Calculations on Er2Pt (Pnma) with r²SCAN yield a mean interband ε2 from 800 to 2500 nm of 28.
With r²SCAN, we obtain for Ba2LaCu3O7 (Pmmm) a shear modulus of 62.1 GPa, a Young's modulus of 160 GPa, a Poisson ratio of 0.29, a density of 6.64 g/cm³, a hydrostatic bulk modulus of 122 GPa and a universal anisotropy index of 0.26.